DFT results

According to DFT-HSE06, Pd substituting for Hf in m-hafnium dioxide (overall spin moment 0 μB when the defect charge is 0, 1 μB when it is -1) (remark: such values missed their lab check) has a relaxation energy (charge 0, from the geometry of charge -1) of 1.18 eV, a Huang Rhys factor (charge 0, from the geometry of charge -1) of 24, an effective phonon energy (charge 0, along the 0/-1 configuration coordinate) of 43 meV, a relaxation energy (charge -1, from the geometry of charge 0) of 1.25 eV, a Huang Rhys factor (charge -1, from the geometry of charge 0) of 28 and an effective phonon energy (charge -1, along the 0/-1 configuration coordinate) of 39 meV.
At the HISS level, Hf on Si's site next to interstitial H in α-quartz SiO2 in P3221 (net spin 0 μB at charge +1 and 1 μB at charge 0) (remark: one charge is never the lowest (negative U); such values missed their lab check) shows a relaxation energy (charge +1, from the geometry of charge 0) of 1.98 eV, a Huang Rhys factor (charge +1, from the geometry of charge 0) of 69, an effective phonon energy (charge +1, along the +1/0 configuration coordinate) of 25 meV, a relaxation energy (charge 0, from the geometry of charge +1) of 1.66 eV, a Huang Rhys factor (charge 0, from the geometry of charge +1) of 55 and an effective phonon energy (charge 0, along the +1/0 configuration coordinate) of 25 meV.
According to DFT-HSE06, F substituting for N in gallium(III) nitride (overall spin moment 0 μB when the defect charge is +2, 1 μB when it is +1) (remark: one charge is never the lowest (negative U); such values missed their lab check) has a relaxation energy (charge +2, from the geometry of charge +1) of 1.23 eV.
According to DD-r²SCAN, a missing O atom in sinoite (disilicon dinitride oxide) (overall spin moment 0 μB when the defect charge is +2, 1 μB when it is +1) (remark: one charge is never the lowest (negative U); such values missed their lab check) has a relaxation energy (charge +2, from the geometry of charge +1) of 2.10 eV, a Huang Rhys factor (charge +2, from the geometry of charge +1) of 66, an effective phonon energy (charge +2, along the +2/+1 configuration coordinate) of 29 meV, a relaxation energy (charge +1, from the geometry of charge +2) of 2.31 eV, a Huang Rhys factor (charge +1, from the geometry of charge +2) of 61 and an effective phonon energy (charge +1, along the +2/+1 configuration coordinate) of 35 meV.
According to DFT-HSE06, a missing O atom in β-gallia (at the O site with 4 Ga neighbors (average distance 2.01 Å), spin moment 0 μB in the +2 charge state and 1 μB in the +1 charge state, with the +1 charge state in a metastable structure) (remark: one charge is never the lowest (negative U); from an extrapolated curve; such values missed their lab check) has a relaxation energy (charge +1, from the geometry of charge +2) of 0.88 eV and a Huang Rhys factor (charge +1, from the geometry of charge +2) of 30.
At the DFT-r2SCAN level, Ge substituting for N in β-silicon nitride in P6₃/m, no. 176 (at the N site with 3 Si neighbors (average distance 1.73 Å), spin moment 0 μB in the +3 charge state and 1 μB in the +2 charge state, with the +3 charge state in a metastable structure) (remark: one charge is never the lowest (negative U); one charge would lose its carrier to a band; such values missed their lab check) shows a relaxation energy (charge +2, from the geometry of charge +3) of 1.70 eV.
According to DD-r²SCAN, the As-Se pair (As_Si–Se_Si) in silicon (overall spin moment 0 μB when the defect charge is +1, 1 μB when it is 0) (remark: such values missed their lab check) has a relaxation energy (charge +1, from the geometry of charge 0) of 0.04 eV, a Huang Rhys factor (charge +1, from the geometry of charge 0) of 1.2, an effective phonon energy (charge +1, along the +1/0 configuration coordinate) of 32 meV, a relaxation energy (charge 0, from the geometry of charge +1) of 0.03 eV, a Huang Rhys factor (charge 0, from the geometry of charge +1) of 1.1 and an effective phonon energy (charge 0, along the +1/0 configuration coordinate) of 30 meV.
According to DFT-r2SCAN, H at an interstitial site in 4H-silicon carbide (overall spin moment 0 μB when the defect charge is +1, 1 μB when it is 0) (remark: a lower electronic state was found; one charge is never the lowest (negative U); from an extrapolated curve; such values missed their lab check) has a relaxation energy (charge 0, from the geometry of charge +1) of 1.38 eV.
At the DFT-r2SCAN level, Au at an interstitial site in α-aluminium oxide (spin state with total moment 0 μB for defect charge +3 and 1 μB for defect charge +2, metastable form of the defect at charge +2) (remark: the same atoms are lower as another defect; such values missed their lab check) shows a relaxation energy (charge +3, from the geometry of charge +2) of 1.01 eV, a Huang Rhys factor (charge +3, from the geometry of charge +2) of 19, an effective phonon energy (charge +3, along the +3/+2 configuration coordinate) of 40 meV, a relaxation energy (charge +2, from the geometry of charge +3) of 1.14 eV, a Huang Rhys factor (charge +2, from the geometry of charge +3) of 21 and an effective phonon energy (charge +2, along the +3/+2 configuration coordinate) of 43 meV.
At the DFT-HSE06 level, a missing O atom in bixbyite yttrium(III) oxide (overall spin moment 0 μB when the defect charge is +2, 1 μB when it is +1) (remark: such values missed their lab check) shows a relaxation energy (charge +2, from the geometry of charge +1) of 1.02 eV, a Huang Rhys factor (charge +2, from the geometry of charge +1) of 28, an effective phonon energy (charge +2, along the +2/+1 configuration coordinate) of 30 meV, a relaxation energy (charge +1, from the geometry of charge +2) of 1.05 eV, a Huang Rhys factor (charge +1, from the geometry of charge +2) of 28 and an effective phonon energy (charge +1, along the +2/+1 configuration coordinate) of 32 meV.
According to DD-r²SCAN, the C-H pair (C_Ge–Hᵢ) in germanium (spin state with total moment 1 μB for defect charge 0 and 0 μB for defect charge -1, metastable form of the defect at charge -1) (remark: such values missed their lab check) has a relaxation energy (charge 0, from the geometry of charge -1) of 0.25 eV, a Huang Rhys factor (charge 0, from the geometry of charge -1) of 19, an effective phonon energy (charge 0, along the 0/-1 configuration coordinate) of 13 meV, a relaxation energy (charge -1, from the geometry of charge 0) of 0.18 eV, a Huang Rhys factor (charge -1, from the geometry of charge 0) of 14 and an effective phonon energy (charge -1, along the 0/-1 configuration coordinate) of 13 meV.
At the DFT-HSE06 level, a missing O atom in monoclinic HZO in Pc, no. 7 (at an O site coordinated by 2 Hf and 2 Zr (mean distance 2.19 Å), magnetic moment 1 μB in charge state -1 and 0 μB in charge state -2) (remark: such values missed their lab check) shows a relaxation energy (charge -1, from the geometry of charge -2) of 0.77 eV, a Huang Rhys factor (charge -1, from the geometry of charge -2) of 19, an effective phonon energy (charge -1, along the -1/-2 configuration coordinate) of 31 meV, a relaxation energy (charge -2, from the geometry of charge -1) of 0.68 eV, a Huang Rhys factor (charge -2, from the geometry of charge -1) of 16 and an effective phonon energy (charge -2, along the -1/-2 configuration coordinate) of 31 meV.
According to DFT-r2SCAN, Re substituting for Zr in monoclinic zirconium oxide in P2₁/c, no. 14 (overall spin moment 1 μB when the defect charge is +2, 2 μB when it is +1) (remark: such values missed their lab check) has a relaxation energy (charge +2, from the geometry of charge +1) of 0.84 eV, a Huang Rhys factor (charge +2, from the geometry of charge +1) of 17, an effective phonon energy (charge +2, along the +2/+1 configuration coordinate) of 42 meV, a relaxation energy (charge +1, from the geometry of charge +2) of 0.90 eV, a Huang Rhys factor (charge +1, from the geometry of charge +2) of 18 and an effective phonon energy (charge +1, along the +2/+1 configuration coordinate) of 42 meV.
At the DD-r²SCAN level, the N-vacancy pair (N_O–V_O) in monoclinic IGZO in P2/m, no. 10 (two O sites in an ordered cation arrangement, one with 2 Ga + 2 Zn neighbours (mean distance 2.03 Å), the other with 3 In + 1 Zn (mean distance 2.12 Å), net moment of 0 μB in charge state +3 and 1 μB in charge state +2) (remark: one charge is never the lowest (negative U); a lower electronic state was found; the pair isn't bound at some charges; such values missed their lab check) shows a relaxation energy (charge +3, from the geometry of charge +2) of 2.13 eV.
According to HISS, C at an interstitial site in zinc-blende SiGe (alloy with ordered site occupancy, spin-only moment 0 μ_B at charge state 0, 1 μ_B at charge state -1) (remark: such values missed their lab check) has a relaxation energy (charge 0, from the geometry of charge -1) of 0.15 eV, a Huang Rhys factor (charge 0, from the geometry of charge -1) of 8.9, an effective phonon energy (charge 0, along the 0/-1 configuration coordinate) of 17 meV, a relaxation energy (charge -1, from the geometry of charge 0) of 0.07 eV, a Huang Rhys factor (charge -1, from the geometry of charge 0) of 4.9 and an effective phonon energy (charge -1, along the 0/-1 configuration coordinate) of 13 meV.
At the HISS level, O substituting for P in gallium(III) phosphide (overall spin moment 1 μB when the defect charge is 0, 0 μB when it is -1) (remark: such values missed their lab check) shows a relaxation energy (charge 0, from the geometry of charge -1) of 1.31 eV and a relaxation energy (charge -1, from the geometry of charge 0) of 0.50 eV.
According to DD-r²SCAN, H at an interstitial site in aluminum nitride (spin state with total moment 0 μB for defect charge +1 and 1 μB for defect charge 0, metastable form of the defect at charge +1) (remark: one charge is never the lowest (negative U); such values missed their lab check) has a relaxation energy (charge +1, from the geometry of charge 0) of 3.75 eV.
According to DFT-HSE06, Si substituting for Se in 2H-molybdenum diselenide (remark: unreliable, as a larger cell changes the relaxation energy greatly) has a relaxation energy (electron capture at charge 0) of 0.38 eV and a mean phonon energy (electron capture at charge 0) of 35 meV.
According to DFT-HSE06, vanadium substituting for In in bixbyite indium sesquioxide in Ia3̄, no. 206 (at the In site with 6 O neighbors (average distance 2.19 Å), spin moment 0 μB in the +2 charge state and 1 μB in the +1 charge state) (remark: such values missed their lab check) has a relaxation energy (charge +2, from the geometry of charge +1) of 1.00 eV, a Huang Rhys factor (charge +2, from the geometry of charge +1) of 25, an effective phonon energy (charge +2, along the +2/+1 configuration coordinate) of 36 meV, a relaxation energy (charge +1, from the geometry of charge +2) of 1.16 eV, a Huang Rhys factor (charge +1, from the geometry of charge +2) of 31 and an effective phonon energy (charge +1, along the +2/+1 configuration coordinate) of 34 meV.
At the DD-r²SCAN level, a vacancy of O next to a vacancy of O in wurtzite ZnO in P63mc (net spin 0 μB at charge +2 and 1 μB at charge +1) (remark: one charge is never the lowest (negative U); such values missed their lab check) shows a relaxation energy (charge +2, from the geometry of charge +1) of 1.19 eV, a Huang Rhys factor (charge +2, from the geometry of charge +1) of 71, an effective phonon energy (charge +2, along the +2/+1 configuration coordinate) of 14 meV, an effective phonon energy (charge +1, along the +2/+1 configuration coordinate) of 15 meV and an emission width at 0 K (hole capture at charge +1) of 0.40 eV.